Simulation summary

Zn2GeSe4 in #121 / HSE06 / formation enthalpy: -0.62 eV per atom
Ni4ThB in #191 / r2SCAN / formation enthalpy: -0.47 eV per atom
W31Mo in Fm-3m / r2SCAN / formation enthalpy: 0.00 eV per atom
Sn4Ni3Th3 in #220 / r2SCAN / formation enthalpy: -0.64 eV per atom
Sn2GaLa5 in #140 / r2SCAN+rVV10 / formation enthalpy: -0.75 eV per atom
SnCs2O3 in #63 / r2SCAN / formation enthalpy: -1.75 eV per atom
SnTi15Sr4Ba12O48 in #160 / r2SCANh / formation enthalpy: -3.38 eV per atom
Sn8Ga15PtO32 in #1 / r2SCAN / formation enthalpy: -1.72 eV per atom